{"formula": "NaCl-type magnesium selenide", "xc": "HSE", "remark": "doubtful: it includes the strain energy of another functional's geometry", "energy relative to the NiAs type structure [meV/atom]": -5.56}